Computed values

crystal & space group & system & method & θD from elastic constants [K] \\
\hline
LaLuH4 & P4/mmm & superlattice with a 1 + 1 repeat & PBEsol & 360.6 \\